| formula | symmetry | case | functional | remark | Hf-177 isotropic HFCC [MHz] | dipolar ¹⁷⁷Hf hyperfine coupling constant T (A∥ = a_iso + 2T) [MHz] |
|---|---|---|---|---|---|---|
| monoclinic HfO2 | P21/c | Ti on Hf's site next to interstitial F, charge -2, spin 1/2, about C1 symmetry, nucleus: Hf with 7 O at 2.06 to 2.24 Å, 3.37 Å from the atom with the most spin | DFT-HSE06 | hardly checked against measurements for such a metal; the isotropic part lacks core polarization | 6.45 | -0.20 |
| ordered Hf0.5Zr0.5O2 | Pc | Y-on-Zr substitution neighboring a W-on-Hf substitution, polar orthorhombic phase, Hf and Zr in alternate (001) planes, charge -1, spin 1, about C1 symmetry, nucleus: Hf with 7 O at 2.05 to 2.24 Å, 3.52 Å from the atom with the most spin | r2SCAN on HSE06 geometries | hardly checked against measurements for such a metal; the isotropic part lacks core polarization | 5.28 | 0.30 |